Calculated properties

## a-SiO₂ with a surface OH coverage of 4.1 per nm², reaction O-H* + SiH3(NSi2H6) → O-SiH3* + disilazane, 1.45 nm² cell, gas at 10 Pa
transition-state theory on optB88-vdW//r2SCAN+rVV10 results
remark: not checked against measurements; one patch of a glass that a learned potential made; the slab has a lower form
log10[k_des(product) (s⁻¹)] at 250 °C: 12.5